AlN in No. 186, periodically ordered alloy containing 1 Mn_Al per 8 Al lattice sites, WZ structure, P3m1 Al7MnN8 cell, charge state q = 0, tension ∥ [0001], other σij = 0 by RPBE -> true tensile stress (at 1% tensile strain) 2.48 GPa, true tensile stress (at 2.5% tensile strain) 6.29 GPa, true tensile stress (at 5% tensile strain) 12.1 GPa, true tensile stress (at 7.5% tensile strain) 18.3 GPa, true tensile stress (at 10% tensile strain) 24.7 GPa, true tensile stress (at 12.5% tensile strain) 29.7 GPa
cubic Si in No. 227, constant hydrostatic P = 8 GPa, tension ∥ [100], other σij relaxed, σ and ε referenced to the state under P alone by DFT-r2SCAN -> true tensile stress (at 15% tensile strain) 24.1 GPa, true tensile stress (at 17.5% tensile strain) 28.0 GPa, true tensile stress (at 20% tensile strain) 31.4 GPa